Simulation summary

A Cr–Ge defect pair (Cr_i–Ge_Si) in diamond cubic silicon (space group Fd-3m) (charge +1, spin 5/2, about C2v symmetry, nucleus: Si with 3 Si at 2.33 to 2.41 Å, 1 Ge at 2.46 Å and 1 Cr at 2.49 Å, 2.49 Å from the atom with the most spin, mean of 2 alike) was studied in HSE06 (remark: the isotropic part lacks core polarization), where its smallest-magnitude principal value of the ²⁹Si hyperfine tensor equals 7.52 MHz, its median-magnitude eigenvalue of A(²⁹Si) equals 7.66 MHz and its ²⁹Si A-tensor eigenvalue of greatest magnitude equals 9.61 MHz. Within HSE06, an O–N defect pair (O_i–N_i) in 4H-silicon carbide (4H polytype, charge +2, spin 1/2, about Cs symmetry, nucleus: Si with 4 C at 1.86 to 1.97 Å, 2.81 Å from the atom with the most spin, mean of 2 alike) (remark: the isotropic part lacks core polarization) is found to have a smallest-magnitude principal value of the ²⁹Si hyperfine tensor of -33.1 MHz, a median-magnitude eigenvalue of A(²⁹Si) of -33.5 MHz and a ²⁹Si A-tensor eigenvalue of greatest magnitude of -61.2 MHz. A vacancy–O defect pair (V_N–O_N) in beta-silicon nitride (charge -1, spin 1/2, on the N site with 3 Si at a mean 1.73 Å and the N site with 3 Si at a mean 1.74 Å, about Cs symmetry, nucleus: Si with 3 N at 1.73 to 1.78 Å and 1 Si at 2.33 Å, 2.33 Å from the atom with the most spin, mean of 2 alike) was studied in HSE06 (remark: the isotropic part lacks core polarization), where its smallest-magnitude principal value of the ²⁹Si hyperfine tensor equals 28.4 MHz, its median-magnitude eigenvalue of A(²⁹Si) equals 34.6 MHz and its ²⁹Si A-tensor eigenvalue of greatest magnitude equals 40.0 MHz. Within HSE06, P on Si's site next to interstitial F in alpha-quartz SiO2 (space group P3221) (charge +1, spin 1/2, about C1 symmetry, nucleus: Si with 4 O at 1.62 to 1.88 Å and 1 F at 1.64 Å, 1.88 Å from the atom with the most spin) (remark: HSE06, which gave the structure, may spread the hole too far; the isotropic part lacks core polarization) is found to have a smallest-magnitude principal value of the ²⁹Si hyperfine tensor of 13.9 MHz, a median-magnitude eigenvalue of A(²⁹Si) of 14.9 MHz and a ²⁹Si A-tensor eigenvalue of greatest magnitude of 15.5 MHz.